[PBEsol] MgPbZn4S6 (R3m, No. 160), at the lattice parameters of MgCdZn4S6: calculated min. direct gap = 1.515 eV
[PBEsol] Pb2ZrTiO6 (P4/mmm, No. 123): electron band mass = 0.26 m0